Simulation summary

With ωB97M-V//ωB97X-D3(BJ), we obtain for the electron-induced heterolytic cleavage CBr3I → CBr2I⁺ + Br⁻ in the gas phase (remark: not checked against measurements) a minimum energy thermochemically required for the reaction at 0 K of 6.65 eV.
Calculations on the gas-phase DEA pathway of SnH(NH2)3 with SnH(NH2)2⁻ as the ionic fragment and NH2 as the neutral fragment with r2SCAN-D4//ωB97X-D3(BJ) (remark: not checked against measurements) yield a minimum energy thermochemically required for the reaction at 0 K of 1.12 eV.
With PBE0-D3(BJ)//ωB97X-D3(BJ), we obtain for the gas-phase dissociative electron attachment e⁻ + Sn(vinyl)2 → Sn(vinyl)⁻ + C2H3 (remark: not checked against measurements) a minimum energy thermochemically required for the reaction at 0 K of 1.61 eV.
Calculations on the gas-phase dissociative ionization e⁻ + i-Si4H10 → SiH(SiH3)2⁺ + SiH3 + 2 e⁻ with PBE0-D3(BJ)//ωB97X-D3(BJ) (remark: not checked against measurements) yield a minimum energy thermochemically required for the reaction at 0 K of 10.53 eV.
Calculations on ion-pair production in the gas phase (e + MoF2(OH) → MoF2⁺ + OH⁻ + e) with ωB97M-V//ωB97X-D3(BJ) (remark: not checked against measurements) yield a minimum energy thermochemically required for the reaction at 0 K of 11.39 eV.
Calculations on the gas-phase dissociative ionization e⁻ + Al(SiH3)Cl2 → Al(SiH3)Cl⁺ + Cl + 2 e⁻ with PBE0-D3(BJ)//ωB97X-D3(BJ) (remark: not checked against measurements) yield a minimum energy thermochemically required for the reaction at 0 K of 11.75 eV.
With ωB97M-V//ωB97X-D3(BJ), we obtain for the gas-phase dissociative electron attachment e⁻ + HfEt(NMe2)3 → Hf(NMe2)3⁻ + C2H5 (remark: not checked against measurements) a minimum energy thermochemically required for the reaction at 0 K of 3.18 eV.
With B2GP-PLYP-D3(BJ)//ωB97X-D3(BJ), we obtain for the gas-phase dissociative ionization e⁻ + Si(NEt2) → Si⁺ + NEt2 + 2 e⁻ (remark: not checked against measurements) a minimum energy thermochemically required for the reaction at 0 K of 11.89 eV.
Calculations on the gas-phase dissociative electron attachment e⁻ + GaMe(hfac) → Ga(hfac) + CH3⁻ (hfac: hexafluoroacetylacetonato) with PBE0-D3(BJ)//ωB97X-D3(BJ) (remark: not checked against measurements) yield a minimum energy thermochemically required for the reaction at 0 K of 1.53 eV.
Calculations on the gas-phase dissociative ionization e⁻ + InCl(PH3) → InCl + PH3⁺ + 2 e⁻ with CCSD(T)//ωB97X-D3(BJ) (remark: not checked against measurements) yield a minimum energy thermochemically required for the reaction at 0 K of 9.97 eV.
With CCSD(T)//ωB97X-D3(BJ), we obtain for the gas-phase dissociative ionization e⁻ + BMeI2 → BMeI + I⁺ + 2 e⁻ (remark: not checked against measurements) a minimum energy thermochemically required for the reaction at 0 K of 13.70 eV.
With CCSD(T)//ωB97X-D3(BJ), we obtain for the gas-phase DEA reaction e⁻ + CaF → Ca + F⁻ (remark: not checked against measurements) a minimum energy thermochemically required for the reaction at 0 K of 2.10 eV.
With B2GP-PLYP-D3(BJ)//ωB97X-D3(BJ), we obtain for gas-phase negative ion formation via e⁻ + CHFClI → CHFI + Cl⁻ (remark: not checked against measurements) a minimum energy thermochemically required for the reaction at 0 K of -0.18 eV.
With r2SCAN-D4//ωB97X-D3(BJ), we obtain for the gas-phase dissociative ionization e⁻ + ZrCl3(SMe) → ZrCl2(SMe) + Cl⁺ + 2 e⁻ (remark: not checked against measurements) a minimum energy thermochemically required for the reaction at 0 K of 18.07 eV.
Calculations on the gas-phase ion-pair formation e⁻ + CH2tBu → Me2C=CH2⁺ + CH3⁻ + e⁻ (parent molecule: neopentyl radical) with PBE0-D3(BJ)//ωB97X-D3(BJ) (remark: not checked against measurements) yield a minimum energy thermochemically required for the reaction at 0 K of 9.83 eV.
Calculations on the gas-phase dissociative electron attachment e⁻ + SiMe3(NEtMe) → SiMe3⁻ + NEtMe with r2SCAN-D4//ωB97X-D3(BJ) (remark: not checked against measurements) yield a minimum energy thermochemically required for the reaction at 0 K of 2.97 eV.
Calculations on the gas-phase ion-pair formation e⁻ + HCOOMe → OCH3⁻ + HCO⁺ + e⁻ (parent molecule: methyl formate) with CCSD(T)//ωB97X-D3(BJ) (remark: not checked against measurements) yield a minimum energy thermochemically required for the reaction at 0 K of 10.83 eV.
With CCSD(T)//ωB97X-D3(BJ), we obtain for the gas-phase dissociative electron attachment e⁻ + IrMe2 → IrMe⁻ + CH3 (remark: not checked against measurements) a minimum energy thermochemically required for the reaction at 0 K of 1.39 eV.
With CCSD(T)//ωB97X-D3(BJ), we obtain for the gas-phase dissociative ionization e⁻ + IrClBr3 → IrClBr2 + Br⁺ + 2 e⁻ (remark: not checked against measurements; a ground state's spin is unsure) a minimum energy thermochemically required for the reaction at 0 K of 13.39 eV.
Calculations on the gas-phase dissociative electron attachment e⁻ + Ru(EtCp)Et(CO) → RuEt(CO)⁻ + EtCp with r2SCAN-D4//ωB97X-D3(BJ) (remark: not checked against measurements; a ground state's spin is unsure) yield a minimum energy thermochemically required for the reaction at 0 K of 3.02 eV.
Calculations on the reaction BCl(OH)(g) + e⁻ → BCl⁺(g) + OH(g) + 2e⁻ with PBE0-D3(BJ)//ωB97X-D3(BJ) (remark: not checked against measurements) yield a minimum energy thermochemically required for the reaction at 0 K of 14.53 eV.
With B2GP-PLYP-D3(BJ)//ωB97X-D3(BJ), we obtain for the gas-phase ion-pair formation e⁻ + ZnH(NEtMe) → ZnH⁻ + NEtMe⁺ (rearranged) + e⁻ (remark: not checked against measurements) a minimum energy thermochemically required for the reaction at 0 K of 7.49 eV.
Calculations on the gas-phase dissociative ionization e⁻ + PdBr → Pd + Br⁺ + 2 e⁻ with CCSD(T)//ωB97X-D3(BJ) (remark: not checked against measurements; includes a large, rough spin-orbit shift) yield a minimum energy thermochemically required for the reaction at 0 K of 14.09 eV.
Calculations on the gas-phase dissociative ionization e⁻ + AsH2(tBu) → AsH2 + tBu⁺ + 2 e⁻ with CCSD(T)//ωB97X-D3(BJ) (remark: not checked against measurements) yield a minimum energy thermochemically required for the reaction at 0 K of 9.24 eV.
Calculations on ion-pair production in the gas phase (e + NiCl(OH) → NiCl⁺ + OH⁻ + e) with CCSD(T)//ωB97X-D3(BJ) (remark: not checked against measurements) yield a minimum energy thermochemically required for the reaction at 0 K of 11.33 eV.
With PBE0-D3(BJ)//ωB97X-D3(BJ), we obtain for the gas-phase ion-pair formation e⁻ + Mo(NtBu)Me → MoMe⁻ + NtBu⁺ (rearranged) + e⁻ (remark: not checked against measurements) a minimum energy thermochemically required for the reaction at 0 K of 9.58 eV.
With PBE0-D3(BJ)//ωB97X-D3(BJ), we obtain for the gas-phase dissociative electron attachment e⁻ + La(iPrCp) → La + iPrCp⁻ (remark: not checked against measurements; a ground state's spin is unsure; an atom's spin-orbit lowering may be too small) a minimum energy thermochemically required for the reaction at 0 K of 2.38 eV.
With PBE0-D3(BJ)//ωB97X-D3(BJ), we obtain for the reaction ReS3(g) + e⁻ → ReS2⁺(g) + S(g) + 2e⁻ (remark: not checked against measurements; a ground state's spin is unsure) a minimum energy thermochemically required for the reaction at 0 K of 13.35 eV.
Calculations on the gas-phase ion-pair formation e⁻ + IrMeCl2 → IrCl2⁻ + CH3⁺ + e⁻ with B2GP-PLYP-D3(BJ)//ωB97X-D3(BJ) (remark: not checked against measurements) yield a minimum energy thermochemically required for the reaction at 0 K of 9.10 eV.
With CCSD(T)//ωB97X-D3(BJ), we obtain for H⁺ fragment ion production via e⁻ + Co(O)H2 → Co(O)H + H⁺ + 2e⁻ in the gas phase (remark: not checked against measurements; some of this molecule's thresholds have a large triples correction; spin-contaminated; a species has a lower, rearranged form; the neutral has a lower form) a minimum energy thermochemically required for the reaction at 0 K of 15.19 eV.
With r2SCAN-D4//ωB97X-D3(BJ), we obtain for the gas-phase dissociative electron attachment e⁻ + ZnHEt → ZnH⁻ + C2H5 (remark: not checked against measurements) a minimum energy thermochemically required for the reaction at 0 K of 1.87 eV.
Calculations on dissociative electron attachment to gas-phase IrO2Br yielding IrO2⁻ + Br with r2SCAN-D4//ωB97X-D3(BJ) (remark: not checked against measurements) yield a minimum energy thermochemically required for the reaction at 0 K of -0.17 eV.